Simulation summary

We ran transition-state theory on r2SCAN+rVV10 on the reaction HfCl4 → HfCl3* + Cl* at a full inhibitor layer of (dimethylamino)dimethyl(3,3,3-trifluoropropyl)silane (bound by SiMe2(C2H4CF3)(NMe2) → SiC6H13NF3* + CH3*; 1.3 per nm²), less one molecule per cell, on clean W(110) surface (supercell area 1.48 nm², p_gas = 10 Pa) (remark: not checked against measurements; with estimated vibrations) and found that its log10 of the pre-exponential factor for the reaction from the adsorbed state in s⁻¹ at 250 °C is 13.1 and its lg(k/s⁻¹) for the reaction starting from the adsorbed state, 250 °C is 10.5. We ran transition-state theory on r2SCAN+rVV10 on the reaction HfCl4 → HfCl3* + Cl* at a full inhibitor layer of imidazole (bound by imidazole + OH* → C3H3N2* + H2O; 3.3 per nm²) on a-HfO2 (6.7 OH/nm²) (supercell area 1.19 nm², p_gas = 10 Pa) (remark: not checked against measurements; from a constrained structure, not a true saddle; one patch of a glass that a learned potential made; with estimated vibrations) and found that its log10 of the pre-exponential factor for the reaction from the adsorbed state in s⁻¹ at 250 °C is 13.0 and its lg(k/s⁻¹) for the reaction starting from the adsorbed state, 250 °C is 5.1. When the reaction [C3H7O]* + Ru(EtCp)2 → EtCp* + [C3H7O]Ru(EtCp) (Ru(EtCp)2 = bis(ethylcyclopentadienyl)ruthenium) at a full inhibitor layer of isopropanol (bound by iPrOH → C3H7O* + ½ H2; 3.4 per nm²), less one molecule per cell, on clean Cu(111) surface (supercell area 1.48 nm², p_gas = 10 Pa) is calculated with transition-state theory on r2SCAN+rVV10 (remark: not checked against measurements; a lower path may exist; an inhibitor lifts off the surface, over an unknown barrier; from a constrained structure, not a true saddle; the true top may be higher; with estimated vibrations), the log10 of the pre-exponential factor for the reaction from the adsorbed state in s⁻¹ at 250 °C is 13.9 and the lg(k/s⁻¹) for the reaction starting from the adsorbed state, 250 °C is -17.1. We ran transition-state theory on r2SCAN+rVV10 on the reaction O-H* + Ru(PhEt)(Et-chd) → O-Ru(Et-chd)(PhEt·H)* (Ru(PhEt)(Et-chd) = (1-ethyl-1,4-cyclohexadiene)(ethylbenzene)ruthenium) on NH2/OH/NH-terminated amorphous Si2N2O (1.7, 3.4 and 3.4 groups/nm², respectively) (supercell area 1.18 nm², p_gas = 10 Pa) (remark: this method missed its lab check on sticking probabilities; a higher saddle may lie on the way; a lower path may exist; an unconfirmed saddle; crowded by its periodic images; from a constrained structure, not a true saddle; its edge-sharing tetrahedra may be unusually reactive; one patch of a glass that a learned potential made; the slab has a lower form; with estimated vibrations) and found that its log10 of the pre-exponential factor for the reaction from the adsorbed state in s⁻¹ at 250 °C is 11.3 and its lg(k/s⁻¹) for the reaction starting from the adsorbed state, 250 °C is -2.4. We ran transition-state theory on r2SCAN+rVV10 on the reaction Si(nPr)(OMe)3 → Si(nPr)(OMe)2* + OMe* (Si(nPr)(OMe)3 = trimethoxy(propyl)silane) on clean Co(0001) surface (supercell area 1.47 nm², p_gas = 10 Pa) (remark: this method missed its lab check on sticking probabilities; a higher saddle may lie on the way; a lower path may exist) and found that its log10 of the pre-exponential factor for the reaction from the adsorbed state in s⁻¹ at 250 °C is 12.2 and its lg(k/s⁻¹) for the reaction starting from the adsorbed state, 250 °C is 5.4. When the reaction O-H* + Ru(acac)3 → O-Ru(acac)2* + Hacac (Ru(acac)3 = tris(acetylacetonato)ruthenium) on amorphous Al2O3 with 7.2 OH per nm² (2.22 nm² cell, gas at 10 Pa) is calculated with transition-state theory on r2SCAN+rVV10 (remark: this method missed its lab check on sticking probabilities; a lower, reacted state exists; one patch of a glass that a learned potential made; other bonds change too; the saddle covers only an earlier part of the step; the saddle may be that of another motion; the slab has a lower form), the log10 of the pre-exponential factor for the reaction from the adsorbed state in s⁻¹ at 250 °C is 12.8. We ran transition-state theory on r2SCAN+rVV10 on the reaction Hf(NMe2)4 → Hf(NMe2)3* + NMe2* (Hf(NMe2)4 = tetrakis(dimethylamido)hafnium) on H-terminated Ru(0001) with one H atom in every fcc hollow (supercell area 1.01 nm², p_gas = 10 Pa) (remark: this method missed its lab check on sticking probabilities; another reaction may be faster; from a constrained structure, not a true saddle; with estimated vibrations) and found that its log10 of the pre-exponential factor for the reaction from the adsorbed state in s⁻¹ at 250 °C is 13.9 and its lg(k/s⁻¹) for the reaction starting from the adsorbed state, 250 °C is 7.6. We ran transition-state theory on r2SCAN+rVV10 on the reaction Ru(tmm)(CO)3 → Ru(tmm)(CO)2* + CO (Ru(tmm)(CO)3 = tricarbonyl(trimethylenemethane)ruthenium) at a full inhibitor layer of (dimethylamino)dimethyl(octyl)silane (bound by SiMe2(nOct)(NMe2) + H* → SiC10H23* + C2H7N; 2.8 per nm²) on a-SiO2 (4.1 OH/nm²) (supercell area 1.45 nm², p_gas = 10 Pa) (remark: not checked against measurements; from a constrained structure, not a true saddle; one patch of a glass that a learned potential made; the slab has a lower form; with estimated vibrations) and found that its log10 of the pre-exponential factor for the reaction from the adsorbed state in s⁻¹ at 250 °C is 11.9 and its lg(k/s⁻¹) for the reaction starting from the adsorbed state, 250 °C is -28.0. When the reaction Mo(cht)(CO)3 → C10H7MoO3* + H* (by C-H scission, on the surface's metal atoms; Mo(cht)(CO)3 = tricarbonyl(cycloheptatriene)molybdenum) at a full inhibitor layer of trimethoxy(propyl)silane (bound by Si(nPr)(OMe)3 → SiC5H13O2* + CH3O*; 1.7 per nm²), less one molecule per cell, on bare TiN(100) (1.78 nm² cell, gas at 10 Pa) is calculated with transition-state theory on r2SCAN+rVV10 (remark: not checked against measurements; from a constrained structure, not a true saddle; with estimated vibrations), the log10 of the pre-exponential factor for the reaction from the adsorbed state in s⁻¹ at 250 °C is 13.1 and the lg(k/s⁻¹) for the reaction starting from the adsorbed state, 250 °C is -5.1. When the reaction N-H* + RuCp2 → N-Ru(C5H5)* + CpH (RuCp2 = bis(cyclopentadienyl)ruthenium) on β-Si3N4(0001) with 6.0 Si-H and 6.0 NH per nm² (1.50 nm² cell, gas at 10 Pa) is calculated with transition-state theory on r2SCAN+rVV10 (remark: this method missed its lab check on sticking probabilities; with estimated vibrations), the log10 of the pre-exponential factor for the reaction from the adsorbed state in s⁻¹ at 250 °C is 12.6 and the lg(k/s⁻¹) for the reaction starting from the adsorbed state, 250 °C is -16.2. When the reaction MoO2Cl2 → MoO2Cl* + Cl* at a full inhibitor layer of butanethiol (bound by BuSH + OH* → C4H9S* + H2O; 5.7 per nm²), less one molecule per cell, on wurtzite-type CoO(0001) surface with a bridging OH coverage of 5.7 nm⁻² (model of the native oxide of Co) (supercell area 1.40 nm², p_gas = 10 Pa) is calculated with transition-state theory on r2SCAN+rVV10 (remark: not checked against measurements; from a constrained structure, not a true saddle; the top may be a constrained point on the way into the layer; with estimated vibrations), the log10 of the pre-exponential factor for the reaction from the adsorbed state in s⁻¹ at 400 °C is 12.2 and the lg(k/s⁻¹) for the reaction starting from the adsorbed state, 400 °C is 9.2. When the reaction N-H* + HfCp(NMe2)3 → N-Hf(NMe2)3* + CpH (HfCp(NMe2)3 = (cyclopentadienyl)tris(dimethylamido)hafnium) on 2×1 reconstruction of Si(100) with one NH2 and one H coadsorbed on each dimer and NH2 at the same end of every dimer in a row (supercell area 1.18 nm², p_gas = 10 Pa) is calculated with transition-state theory on r2SCAN+rVV10 (remark: this method missed its lab check on sticking probabilities; a higher saddle may lie on the way; crowded by its periodic images; with estimated vibrations), the log10 of the pre-exponential factor for the reaction from the adsorbed state in s⁻¹ at 250 °C is 10.4 and the lg(k/s⁻¹) for the reaction starting from the adsorbed state, 250 °C is -4.3.